Formula & System & Theory & Remark & Ga 2p3/2 core-level shift with respect to the substrate line [eV] \\
\hline
hydroxylated β-Ga2O3(010), with 5.8 terminal OH and 5.8 bridging OH per nm² & Ga atom (in CH2Ga; bonded to C, and to 3 O of the surface) of the adsorbed product of the step O-GaMe2* → O-Ga(CH2)* + CH4 (earlier: GaMe3 binds at O-H and loses Me as CH4), coverage 0.73 per nm² & PBEsol ΔSCF on r2SCAN+rVV10 geometries & its lab check passed, but had no case like this; the product may have lower forms & 0.42 \\